DFT results

RPBE//r²SCAN+rVV10 run on ScF3 in its bulk form in Pm-3m, etch reaction ScF3(s) + 2 H(Me2amd)(g) → ScF(Me2amd)2(g) + 2 HF(g) (Me2amd = N,N'-dimethylacetamidinate) (remark: only r2SCAN+rVV10 has a lab check's verdict) finished: overall reaction energy, normalized per atom removed = 3.32 eV
RPBE//r²SCAN+rVV10 run on NiCl2 in its bulk form in R-3m, etch reaction NiCl2(s) + HNMe2(g) → NiCl(NMe2)(g) + HCl(g) (remark: only r2SCAN+rVV10 has a lab check's verdict) finished: overall reaction energy, normalized per atom removed = 1.52 eV
RPBE//r²SCAN+rVV10 run on (100) surface of β-ZrF4, reaction Zr* + 4 F* + 3 SiI4(g) → Zr vacancy + ZrFI3(g) + 3 SiFI3(g) at a top Zr atom (originally bonded to 6 F), 1.54 nm² cell (remark: r2SCAN+rVV10 missed its lab check on which materials etch) finished: overall reaction energy, normalized per atom removed = 0.27 eV
rev-vdW-DF2//r²SCAN+rVV10 run on (100) HfF4 surface, reaction Hf* + 4 F* + CH3OH(g) → Hf vacancy + HfF3(OCH3)(g) + HF(g) at a top Hf atom (originally bonded to 6 F), 1.52 nm² cell (remark: r2SCAN+rVV10 missed its lab check on which materials etch) finished: overall reaction energy, normalized per atom removed = 3.03 eV
RPBE//r²SCAN+rVV10 run on (10-14) MgCl2 surface, reaction Mg* + 2 Cl* + NH3(g) → Mg vacancy + MgCl(NH2)(g) + HCl(g) at a top Mg atom (originally bonded to 5 Cl), 1.56 nm² cell (remark: r2SCAN+rVV10 missed its lab check on which materials etch) finished: overall reaction energy, normalized per atom removed = 3.44 eV
r²SCAN+rVV10 run on LaF3 in its bulk form in P-3c1, etch reaction LaF3(s) + en(g) → LaF3(en)(g) (en = ethylenediamine) finished: overall reaction energy, normalized per atom removed = 2.99 eV
rev-vdW-DF2//r²SCAN+rVV10 run on fluorinated α-Al2O3(0001) with 15.3 F/nm², reaction Al* + 3 F* + 3 C2H6(g) → Al vacancy + Al(C2H5)3(g) + 3 HF(g) at a top Al atom (originally bonded to 3 O and 3 F), 1.37 nm² cell (remark: r2SCAN+rVV10 missed its lab check on which materials etch) finished: overall reaction energy, normalized per atom removed = 10.00 eV
r²SCAN+rVV10 run on LiF(100), reaction Li* + F* + Si(CH3)3(OCH3)(g) → Li vacancy + Li(OCH3)(g) + SiF(CH3)3(g) at a top Li atom (originally bonded to 5 F), 1.18 nm² cell (remark: this method missed its lab check on which materials etch) finished: overall reaction energy, normalized per atom removed = 4.36 eV
ωB97M-V//r²SCAN+rVV10 run on CuI in its bulk form in F-43m, etch reaction CuI(s) + 2 CO(g) → CuI(CO)2(g) (remark: only r2SCAN+rVV10 has a lab check's verdict) finished: overall reaction energy, normalized per atom removed = 0.73 eV
rev-vdW-DF2//r²SCAN+rVV10 run on (-111) surface of β-ZrF4, reaction Zr* + 4 F* + 2 CH4(g) → Zr vacancy + ZrF2(CH3)2(g) + 2 HF(g) at a top Zr atom (originally bonded to 6 F), 1.80 nm² cell (remark: r2SCAN+rVV10 missed its lab check on which materials etch) finished: overall reaction energy, normalized per atom removed = 6.79 eV
ωB97M-V//r²SCAN+rVV10 run on fluorinated rutile SnO2(110) (9.3 F/nm²), reaction Sn* + 4 F* + 4 Al(CH3)3(g) → Sn vacancy + Sn(CH3)4(g) + 4 AlF(CH3)2(g) at a top Sn atom (originally bonded to 5 O and 1 F), 1.29 nm² cell (remark: r2SCAN+rVV10 missed its lab check on which materials etch; sensitive to the slab's thickness; the last uptake includes an O atom's return to its site) finished: overall reaction energy, normalized per atom removed = 0.45 eV
ωB97M-V//r²SCAN+rVV10 run on HfO2 in its bulk form in P21/c, etch reaction HfO2(s) + 4 Htfac(g) → Hf(tfac)4(g) + 2 H2O(g) (tfac = trifluoroacetylacetonate) (remark: only r2SCAN+rVV10 has a lab check's verdict) finished: overall reaction energy, normalized per atom removed = -0.52 eV
r²SCAN+rVV10 run on fluorinated monoclinic HfO2(-111), with 18.3 F per nm², reaction Hf* + 4 F* + CH3OH(g) → Hf vacancy + HfF3(OCH3)(g) + HF(g) at a top Hf atom (originally bonded to already come out onto the surface, 6.3 Å from its site, and has 6 F), in a rebuilt form of the surface, 1.31 nm² cell (remark: this method missed its lab check on which materials etch; the surface has many rebuilt forms, and lower ones may exist; the surface is metastable, as it has a lower form) finished: overall reaction energy, normalized per atom removed = 3.22 eV
ωB97M-V//r²SCAN+rVV10 run on fluorinated bixbyite In2O3(111), with 3.4 F per nm², reaction In* + 3 F* + 2 PMe3(g) → In vacancy + InF3(PMe3)2(g) at a top In atom (originally bonded to 3 O and 3 F), 1.78 nm² cell (remark: not checked against measurements) finished: overall reaction energy, normalized per atom removed = 4.03 eV
HSE06-D3(BJ)//r²SCAN+rVV10 run on α-AlF3(01-12) decorated with a single added AlF3 unit, reaction Al* + 3 F* + HCOOH(g) → AlF2(HCOO)(g) + HF(g) at the added Al atom (originally bonded to 5 F), 1.92 nm² cell (remark: r2SCAN+rVV10 missed its lab check on which materials etch) finished: overall reaction energy, normalized per atom removed = 2.85 eV
rev-vdW-DF2//r²SCAN+rVV10 run on (01-12) InF3 surface, reaction In* + 3 F* + 3 C2H6(g) → In vacancy + In(C2H5)3(g) + 3 HF(g) at a top In atom (originally bonded to 6 F), 1.17 nm² cell (remark: r2SCAN+rVV10 missed its lab check on which materials etch) finished: overall reaction energy, normalized per atom removed = 7.02 eV